perovskite SrTiO3:Ba (3 Ba_Sr per 4 f.u.), lowest arrangement found, (001) film at +3% biaxial strain, space group Pmm2 by r2SCAN+rVV10 (remark: not checked against measurements; for one orientation of the dopants) -> mean bond distance around Ba 2.846 angstrom, minimum Ba bond distance d_min 2.753 angstrom, effective number of nearest neighbors around Ba 11.7, largest barium shift from the ideal position 0.15 angstrom, mean bond distance around Sr 2.789 angstrom, minimum Sr bond distance d_min 2.623 angstrom
amorphous SiOₓ with x = 1.75 (modelled as Si40O70), reaction Si-O + NH3 → Si-NH2 + H-O of one molecule with one Si-O bond, at one 1.63 Å bond picked for a low product, with the attacked Si bonded to 4 O, and the leaving O to 2 Si at an angle of 139° to the bond by PBE0-D3(BJ) on r2SCAN+rVV10 geometries (remark: barely checked against measurements; the glass is a bond-switching model; probably about 0.2 eV too low, to judge by coupled cluster on molecules) -> transition-state energy relative to the gas-phase molecule and pristine glass 0.58 eV, barrier to reaction from the molecule's energetically most favourable state beside the bond 0.95 eV
aqueous-phase acidic hydrolysis of the silicon–nitrogen bond by H3O⁺ in silicon nitride modeled as the Si(NH2)2F-NH2 cluster, 3 added explicit waters, c(etchant) = 1 mol/L, along the associative path by r2SCAN-D4/SMD//B3LYP-D4 (remark: this method missed its lab check) -> G_rel of the 5th intermediate (adduct, T = 25 °C, referenced to separated reactants) -59.5 kJ/mol, ΔG‡ of TS5 measured from the separated reactants (3 H transfers, 25 °C) -59.8 kJ/mol, G(Int6, adduct) − G(separated reactants) at 25 °C -130.3 kJ/mol, free energy of the sixth transition state (Si-N bond breaking) relative to the isolated reactants at 25 °C -94.7 kJ/mol, ΔG of the product complex vs. separated reactants (25 °C) -137.4 kJ/mol
W(110) with its terrace covered by 3.5 Br per nm², etch step *WBr + *Br → WBr2(g) (the W is an adatom, and takes Br from the terrace), 1.13 nm² supercell by RPBE//r2SCAN+rVV10 (remark: not checked against measurements; a higher saddle may lie on the way; its electronic state is in doubt) -> E_act 0.62 eV
Ni substituting for Si at the asymmetric 104° grain boundary (2 -3 5)/(-1 0 -1) in MnP-type NiSi, lowest arrangement found, 6.33 antisite atoms per nm² by RPBE (remark: not checked against measurements; may depend on the cell's size) -> ⟨E_seg⟩ per antisite atom (bulk NiSi substitutional reference, negative if bound) -1.19 eV
amorphous oxide with a metal composition of In:Ga:Zn = 2:2:1, O atom (bonded to 1 In and 2 Ga at 1.85 to 2.10 Å), pristine, quenched model 3 by r²SCAN (remark: such values missed their lab check; a learned potential made the glass) -> C_Q (e²qQ/h) of ¹⁷O 5.40 MHz, electric-field-gradient (EFG) asymmetry η 0.55
hydroxylated α-cristobalite SiO2(101) (4.9 OH/nm², single silanols), etch step (*O)3SiF + HCOOH(g) → (*O)2SiF(OCHO) + *OH (HCOOH breaking the Si-O back bond), cell area 1.63 nm² by HSE06-D3(BJ)//r2SCAN+rVV10 with a ωB97M-V cluster correction (remark: not checked against measurements) -> pre-reaction adsorption energy (negative = favorable) -0.68 eV, reaction energy ΔE_r (product relative to isolated reactants) 0.62 eV
N_O in amorphous In-Ga-Zn-O (In:Ga:Zn = 5:1:6), O site originally coordinated by two Zn at 1.90 and 1.93 Å and one In at 2.09 Å by DD-PBE0 (remark: a learned potential made the glass; not checked against measurements, and a related check on crystals missed; one site in one model) -> transition level (+1/-1) below E_c 0.98 eV, transition level (+1/-1) above E_v 1.99 eV
amorphous Si3N4 with 4.3 NH2 and 4.3 NH per nm², reaction N-H* + MoCl5 → N-MoCl4* + HCl at a full inhibitor layer of methanesulfonic acid (bound by MeSO3H + NH2* → CH3SO3* + NH3; 3.4 per nm²), less one molecule per cell,, 1.16 nm² cell, gas at 10 Pa by transition-state theory on rev-vdW-DF2//r2SCAN+rVV10 (remark: not checked against measurements; its edge-sharing tetrahedra may be unusually reactive; one patch of a glass that a learned potential made; the slab has a lower form; with estimated vibrations) -> activation energy of the reaction from the adsorbed state, from the local Arrhenius slope at 400 °C 0.74 eV, log10 of the forward rate constant from the adsorbed state (s⁻¹) at 400 °C 7.6, log k_b (base 10, backward reaction, s⁻¹) at 400 °C 10.3, E_a,des of the gaseous product at 400 °C (Arrhenius) 0.90 eV, 400 °C desorption rate constant of the gaseous product, as log10(k/s⁻¹) 9.3, log10 of the probability of reaction per gas-surface collision at 400 °C -5.6
AlH3* on Al/Co-terminated CoAl(110) by detailed balance with unit sticking on optB88-vdW//rev-vdW-DF2 (remark: the same calculation in rev-vdW-DF2 missed its lab check on binding energies) -> log10(k_d/s⁻¹) for desorption at 200 °C -20.0, log10(k_d/s⁻¹) for desorption at 300 °C -13.8, log10(k_d/s⁻¹) for desorption at 400 °C -9.5
the hcp Ru(0001) / 7.3 C atoms per nm² / CsCl-type NiAl(110) junction, listed from the bottom up, matched at 13:7 surface cells, strained by up to 1.1%, close-packed rows parallel by LAK + Landauer transport (remark: the same calculation in r2SCAN missed its lab check on sharp joins of pure metals; an idealized interface; a lower structure may exist) -> specific resistance (resistance × area) 0.961 fΩ m², electron reflection coefficient R (mean), bottom Ru side incidence 66.2 %, R̄ for electrons incident from the upper NiAl 44.0 %, specific Landauer conductance (per unit area) 0.5734 ×10¹⁵ S/m²
AlN (P6_3mc), wurtzite, (11-22)[-1-123] shear, all other stress components relaxed by GGA-PBEsol (remark: not checked against measurements) -> engineering shear strain γ at the ideal shear strength 22.9 %
monoclinic (P21/c) Hf0.5Zr0.5O2 with W on 6.25% of the cation sites and compensating vacancies on 3.12% of the cation sites, stress-free, one quasi-random Zr15Hf14W2O64 cell by r²SCAN -> orientationally averaged static dielectric constant, clamped cell 20.1, minimum principal value of the static relative permittivity tensor at fixed strain 16.3, intermediate principal static dielectric constant (strain-clamped) 21.3, greatest principal value of the static relative permittivity tensor at zero strain change 22.6
layered hexagonal (held flat) Al0.67Sc0.33N with Lu on 12.5% of the cation sites, stress-free, one quasi-random Al26Sc16Lu6N48 cell by r2SCAN+rVV10 -> effective coordination number around Al 4.4, mean bond length around Al 1.985 angstrom, effective coordination number around Sc 4.8, mean bond length around Sc 2.129 angstrom, effective coordination number around Lu 4.9, mean bond length around Lu 2.197 angstrom
fluorinated In2O3(111) surface of the bixbyite phase at a F coverage of 3.4 nm⁻², reaction In* + 3 F* + Hhfac(g) → In vacancy + InF2(hfac)(g) + HF(g) at a top In atom (originally bonded to 3 O and 3 F), 1.78 nm² supercell by r2SCAN+rVV10 (remark: this method missed its lab check on which materials etch) -> ΔE_overall per atom removed 5.84 eV
polar orthorhombic (Pca21) HfO2 with Ba on 3.12% of the cation sites and compensating vacancies on 1.56% of the O sites, (111) film at 0% biaxial strain, one quasi-random Hf31BaO63 cell, uniform polarization reversal with oxygen crossing the cation planes, through Pbcm by r2SCAN+rVV10 (remark: not checked against measurements) -> ferroelectric switching energy barrier 158.3 meV per formula unit, ΔE between final and initial polarization states, E_final − E_initial, with dopants kept on their original sites -0.1 meV per formula unit, ½ΔP on switching, c-axis component 64.8 μC/cm2, spontaneous polarization in the film thickness direction 37.7 μC/cm2
gaseous [GaMe2(OEt)]2 by PBE0-D3(BJ) -> permanent dipole moment 0.08 D, ε_HOMO -6.96 eV, calculated energy difference between the LUMO and the HOMO 6.63 eV, zero-point vibrational energy 750.7 kJ/mol, standard absolute molar entropy, 298 K 627 J/(mol K), harmonic wavenumber of the strongest infrared band 1103 cm⁻¹
bare (110) face of molybdenum, tetrakis(tert-butoxo)hafnium adsorbed, surface cell area 1.54 nm² by transition-state theory on r2SCAN+rVV10 -> Arrhenius activation energy for molecular desorption (250 °C) 3.30 eV, lg(A/s⁻¹) for desorption of the undissociated molecule, T = 250 °C 23.9, common logarithm of k_des in s⁻¹ for the molecularly adsorbed species leaving intact at 150 °C -15.4, common logarithm of k_des in s⁻¹ for the molecularly adsorbed species leaving intact at 250 °C -7.9, common logarithm of k_des in s⁻¹ for the molecularly adsorbed species leaving intact at 350 °C -2.8, common logarithm of k_des in s⁻¹ for the molecularly adsorbed species leaving intact at 450 °C 0.8
gas-phase EI fragmentation pathway SF4Br + e⁻ → SF4 + Br⁺ + 2e⁻ by ωB97M-V//ωB97X-D3(BJ) (remark: not checked against measurements; a species has a lower, rearranged form; the neutral has a lower form) -> thermodynamic energy threshold E_thr at 0 K 10.83 eV
gaseous BHF, name: fluorohydridoboron by B2GP-PLYP-D3(BJ)//ωB97X-D3(BJ) (remark: not checked against measurements) -> ionisation energy (vertical) 9.22 eV, electron affinity (vertical) -0.12 eV, AEA 0.17 eV, anion VDE 0.50 eV
layered hexagonal GaN alloyed with Mg and Hf (16.7% and 16.7% of the cation sublattice, respectively), flat layers imposed, zero external stress, random alloy modelled by one Ga32Mg8Hf8N48 SQS by r2SCAN+rVV10 -> effective coordination number around N 4.1, mean bond length around N 2.021 angstrom
rutile MgF2 (P4_2/mnm), Mo-on-Mg substitution by r2SCAN with HSE06 band edges (remark: a charge may not be stable; a further charge may be stable) -> lowest stable charge state q -2 e
hydrogen-terminated Ge(111) surface, reaction Si2H6(g) + H* → SiH3* + SiH4(g) (exchange with a surface group; the molecule's Si atom gives one of its own H atoms to the leaving group, and takes the surface's) at a surface Ge atom, 1.25 nm² supercell by rev-vdW-DF2//r2SCAN+rVV10 (remark: not checked against measurements) -> adsorption energy prior to reaction, negative for binding -0.20 eV, energy of the separated products relative to the separated reactants -0.44 eV, product-complex energy relative to the separated reactants (products adsorbed, not yet desorbed) -0.59 eV, desorption energy of the gaseous product 0.15 eV
wurtzite Zn0.67Mg0.33O doped with Y (8.33% of cation sites), charge-compensated by cation vacancies (4.17% of cation sites), no applied stress, one quasirandom Zn26Mg16Y4O48 supercell, single-domain homogeneous reversal by way of the h-BN-type structure by HSE06 on r2SCAN+rVV10 geometries (remark: not checked against measurements; includes an atom's hop to another site) -> ferroelectric switching energy barrier 60.9 meV per formula unit